{"formula": "SrZrGeO5", "sg": "C2/c", "case": "neutral O vacancy", "xc": "hybrid DFT (HSE06)", "change of the net moment by a vacancy [μB]": 0.00}
{"formula": "CdLaCsS3", "sg": "Cmcm", "case": "neutral vacant S site (Va_S)", "xc": "hybrid DFT (HSE06)", "change of the net moment by a vacancy [μB]": 0.00}
{"formula": "ordered KTe0.5Se1.5", "sg": "P2_1/c", "case": "neutral vacant Se site (Va_Se)", "xc": "r2SCAN+rVV10", "change of the net moment by a vacancy [μB]": 0.00}
{"formula": "ZrAg3Te4", "sg": "P-43m", "case": "neutral vacant Te site (Va_Te)", "xc": "r2SCAN+rVV10", "change of the net moment by a vacancy [μB]": 0.00}
{"formula": "Sn5Ni3Li4O16", "sg": "P1", "case": "neutral vacant O site (Va_O)", "xc": "r2SCAN+U", "change of the net moment by a vacancy [μB]": 2}
{"formula": "MgNi2O5", "sg": "Cmcm", "case": "neutral vacant O site (Va_O)", "xc": "DFT (r2SCAN)", "change of the net moment by a vacancy [μB]": 0.39}
{"formula": "HgLa2O4", "sg": "C2/m", "case": "neutral vacant La site (Va_La)", "xc": "DFT (r2SCAN)", "change of the net moment by a vacancy [μB]": 1}
{"formula": "Ac2Au3Zn", "sg": "Fmmm", "case": "neutral Zn vacancy", "xc": "DFT (r2SCAN)", "change of the net moment by a vacancy [μB]": 0.00}
{"formula": "MoVFeO7", "sg": "P-1", "case": "neutral vacant Mo site (Va_Mo)", "xc": "r2SCAN+U", "change of the net moment by a vacancy [μB]": 0.00}
{"formula": "ZnZr2N", "sg": "P6_3/mmc", "case": "neutral vacant N site (Va_N)", "xc": "DFT (r2SCAN)", "change of the net moment by a vacancy [μB]": 0.00}
{"formula": "Mn6AgAs7O24", "sg": "P2_1/m", "case": "neutral vacant O site (Va_O)", "xc": "r2SCAN+U", "change of the net moment by a vacancy [μB]": 0.00}
{"formula": "Y4Co4Ga", "sg": "C2/m", "case": "neutral Y vacancy", "xc": "DFT (r2SCAN)", "change of the net moment by a vacancy [μB]": -0.21}
{"formula": "Gd3InSi", "sg": "Cmmm", "case": "neutral In vacancy", "xc": "DFT (r2SCAN)", "change of the net moment by a vacancy [μB]": 0.76}
{"formula": "Zn5SeS4", "sg": "I-4", "case": "neutral Zn vacancy", "xc": "r2SCAN+rVV10", "change of the net moment by a vacancy [μB]": 1.06}
{"formula": "Fe3BO6", "sg": "Pnma", "case": "neutral vacant Fe site (Va_Fe)", "xc": "r2SCAN+U", "change of the net moment by a vacancy [μB]": 4}
{"formula": "Zr54Os17", "sg": "Immm", "case": "neutral Os vacancy", "xc": "DFT (r2SCAN)", "change of the net moment by a vacancy [μB]": 0.00}